Ti4NbN5 (R-3m), +1.5% uniaxial strain along [0001] by GFN1-xTB (tight binding) => mean atomic volume 9 A^3/atom
tetragonal GaAlP2 (P-4m2), at 1.5 GPa by r²SCAN => a-axis lattice constant 3.845 Å, unit-cell edge length c 5.434 Å, density 3.279 g cm⁻³, average nearest-neighbour interatomic distance 2.354 Å
trigonal Cd4GeSiO8 (P3m1) by AM05 => mh* (harmonic average over directions) 1.426 m₀
WMoS4, 2D form by HSE => CBM depth below vacuum 4.0 eV
sinoite (Si2N2O), -3% equibiaxial strain in (001), other strain components zero by MACE-MPA-0 (machine-learned potential) => strain energy per atom 19.88 meV atom⁻¹, average in-plane stress (σxx + σyy)/2 (tensile > 0) -8.313 GPa
Zn5S3Se2 (R3m) by PBEsol+D3(BJ) => calculated direct band gap 1.822 eV
monoclinic In2Al5P2Sb5 (Cm) by PBE+D4 => calculated band-gap energy 0.4 eV
tetragonal Cu2TlSe2 (I4/mmm), under biaxial strain of +1.2% in the (100) plane by GGA-PBEsol => mean atomic volume 20 A^3/atom
tetragonal GeSiS4 (I-4) by GGA-PBE => mh* (harmonic average over directions) 1.139 m₀
tetragonal MnFe2Ni (P4/mmm), uniaxial [001] strain of +2% by DFT-LDA (remark: doubtful) => mean atomic volume 10 A^3/atom
orthorhombic LiSbS2 (Pmmm) by GGA-PBE => mean density of states in a window of roughly ±0.2 eV centred on EF 0.374 states/eV per atom, Fermi velocity averaged over the Fermi surface 5.093 10⁵ m/s
trigonal PbCdSe2 (P3m1) by TPSS => electron effective mass 0.38 m₀